First-principles data

With Boltzmann equation in r2SCAN, we obtain for PtGe2O6 [P42/mnm] (temperature: 300) a Tr(κL)/3 at room temperature from DFT (r2SCAN) and the Boltzmann transport equation of 35.88 W/(m K), a 300 K lattice thermal conductivity (LTC) in the lowest-κ direction from r2SCAN Boltzmann transport calculations of 31.73 W/(m K), a ratio of largest to smallest principal lattice thermal conductivity at room temperature from the phonon Boltzmann equation at the r²SCAN level of 1.39, a r2SCAN Boltzmann-equation mean phonon linewidth relative to frequency at room temperature of 0.69 % and a coherence fraction κC/(κP + κC) at room temperature from r2SCAN BTE calculations of 1.20 %.

With Boltzmann equation in r2SCAN, we obtain for NaPb4LaSe6 [I41/amd] (temperature: 300) a Tr(κL)/3 at room temperature from DFT (r2SCAN) and the Boltzmann transport equation of 1.16 W/(m K), a 300 K lattice thermal conductivity (LTC) in the lowest-κ direction from r2SCAN Boltzmann transport calculations of 0.89 W/(m K), a ratio of largest to smallest principal lattice thermal conductivity at room temperature from the phonon Boltzmann equation at the r²SCAN level of 1.46 and a r2SCAN Boltzmann-equation mean phonon linewidth relative to frequency at room temperature of 7.54 %.

With Boltzmann equation in r2SCAN+rVV10, we obtain for TlLaSe2 [Fd-3m] (temperature: 300) a Tr(κL)/3 at room temperature from DFT (r2SCAN) and the Boltzmann transport equation of 1.16 W/(m K), a 300 K lattice thermal conductivity (LTC) in the lowest-κ direction from r2SCAN Boltzmann transport calculations of 1.16 W/(m K), a ratio of largest to smallest principal lattice thermal conductivity at room temperature from the phonon Boltzmann equation at the r²SCAN level of 1.00, a r2SCAN Boltzmann-equation mean phonon linewidth relative to frequency at room temperature of 2.86 % and a coherence fraction κC/(κP + κC) at room temperature from r2SCAN BTE calculations of 16.09 %.

With Boltzmann equation in r2SCAN, we obtain for Be6TiGe2O12 [P-1] (temperature: 300) a Tr(κL)/3 at room temperature from DFT (r2SCAN) and the Boltzmann transport equation of 21.69 W/(m K), a 300 K lattice thermal conductivity (LTC) in the lowest-κ direction from r2SCAN Boltzmann transport calculations of 19.09 W/(m K), a ratio of largest to smallest principal lattice thermal conductivity at room temperature from the phonon Boltzmann equation at the r²SCAN level of 1.36, a r2SCAN Boltzmann-equation mean phonon linewidth relative to frequency at room temperature of 0.50 % and a coherence fraction κC/(κP + κC) at room temperature from r2SCAN BTE calculations of 2.00 %.

Calculations on NaNbO2 [P63/mmc] (temperature: 300) with Boltzmann equation in r2SCAN yield a Tr(κL)/3 at room temperature from DFT (r2SCAN) and the Boltzmann transport equation of 30.85 W/(m K), a lowest directional κL at room temperature (r2SCAN) of 8.80 W/(m K), a maximum-to-minimum directional phonon thermal conductivity ratio at room temperature from the r²SCAN functional of 4.8, a r2SCAN average phonon linewidth-to-frequency ratio at room temperature of 0.9 % and a coherence fraction κC/(κP + κC) at room temperature from r2SCAN BTE calculations of 0.38 %.

With Boltzmann equation in r2SCAN, we obtain for Ge2SiO6 [P42/mnm] (temperature: 300, grain: 20) a Tr(κL)/3 at room temperature from DFT (r2SCAN) and the Boltzmann transport equation of 36.44 W/(m K), a 300 K lattice thermal conductivity (LTC) in the lowest-κ direction from r2SCAN Boltzmann transport calculations of 33.47 W/(m K), a ratio of largest to smallest principal lattice thermal conductivity at room temperature from the phonon Boltzmann equation at the r²SCAN level of 1.27, a r2SCAN Boltzmann-equation mean phonon linewidth relative to frequency at room temperature of 0.74 %, a coherence fraction κC/(κP + κC) at room temperature from r2SCAN BTE calculations of 1.36 % and a r2SCAN orientationally averaged lattice thermal conductivity κ_lat for 20 nm grains at room temperature of 10.2 W/(m K).

With Boltzmann equation in r2SCAN+rVV10, we obtain for CaCo4Sn2Sb10 [P1] (temperature: 300) a Tr(κL)/3 at room temperature from DFT (r2SCAN) and the Boltzmann transport equation of 3.93 W/(m K), a 300 K lattice thermal conductivity (LTC) in the lowest-κ direction from r2SCAN Boltzmann transport calculations of 3.87 W/(m K), a ratio of largest to smallest principal lattice thermal conductivity at room temperature from the phonon Boltzmann equation at the r²SCAN level of 1.04, a r2SCAN Boltzmann-equation mean phonon linewidth relative to frequency at room temperature of 0.93 % and a coherence fraction κC/(κP + κC) at room temperature from r2SCAN BTE calculations of 5.41 %.

With Boltzmann equation in r2SCAN, we obtain for ZnGa4ON4 [R3m] (temperature: 300, grain: 20) a Tr(κL)/3 at room temperature from DFT (r2SCAN) and the Boltzmann transport equation of 71.81 W/(m K), a 300 K lattice thermal conductivity (LTC) in the lowest-κ direction from r2SCAN Boltzmann transport calculations of 47.97 W/(m K), a ratio of largest to smallest principal lattice thermal conductivity at room temperature from the phonon Boltzmann equation at the r²SCAN level of 1.75, a r2SCAN Boltzmann-equation mean phonon linewidth relative to frequency at room temperature of 0.46 %, a coherence fraction κC/(κP + κC) at room temperature from r2SCAN BTE calculations of 0.17 % and a r2SCAN orientationally averaged lattice thermal conductivity κ_lat for 20 nm grains at room temperature of 11.6 W/(m K).

Calculations on Li2HfTiIr2GeSi [R3m] (temperature: 300) with Boltzmann equation in r2SCAN yield a Tr(κL)/3 at room temperature from DFT (r2SCAN) and the Boltzmann transport equation of 10.13 W/(m K), a 300 K lattice thermal conductivity (LTC) in the lowest-κ direction from r2SCAN Boltzmann transport calculations of 8.97 W/(m K), a ratio of largest to smallest principal lattice thermal conductivity at room temperature from the phonon Boltzmann equation at the r²SCAN level of 1.19, a r2SCAN Boltzmann-equation mean phonon linewidth relative to frequency at room temperature of 0.68 % and a coherence fraction κC/(κP + κC) at room temperature from r2SCAN BTE calculations of 1.23 %.

With Boltzmann equation in r2SCAN, we obtain for TlPbTa2O5F3 [P21/c] (temperature: 300) a Tr(κL)/3 at room temperature from DFT (r2SCAN) and the Boltzmann transport equation of 0.70 W/(m K), a 300 K lattice thermal conductivity (LTC) in the lowest-κ direction from r2SCAN Boltzmann transport calculations of 0.52 W/(m K), a ratio of largest to smallest principal lattice thermal conductivity at room temperature from the phonon Boltzmann equation at the r²SCAN level of 1.58, a r2SCAN average phonon linewidth-to-frequency ratio at room temperature of 6.9 % and a r2SCAN coherence fraction κC/(κP + κC) at room temperature of 66 %.

Calculations on Ba2SiSb4 [I-42d] (temperature: 300) with Boltzmann equation in r2SCAN yield a Tr(κL)/3 at room temperature from DFT (r2SCAN) and the Boltzmann transport equation of 0.54 W/(m K), a 300 K lattice thermal conductivity (LTC) in the lowest-κ direction from r2SCAN Boltzmann transport calculations of 0.54 W/(m K), a ratio of largest to smallest principal lattice thermal conductivity at room temperature from the phonon Boltzmann equation at the r²SCAN level of 1.03, a r2SCAN Boltzmann-equation mean phonon linewidth relative to frequency at room temperature of 3.38 % and a coherence fraction κC/(κP + κC) at room temperature from r2SCAN BTE calculations of 24.59 %.

Calculations on Re4PS8Br2 [P-1] (temperature: 300) with Boltzmann equation in r2SCAN+rVV10 yield a Tr(κL)/3 at room temperature from DFT (r2SCAN) and the Boltzmann transport equation of 4.82 W/(m K), a r2SCAN Boltzmann-equation mean phonon linewidth relative to frequency at room temperature of 6.60 % and a coherence fraction κC/(κP + κC) at room temperature from r2SCAN BTE calculations of 4.00 %.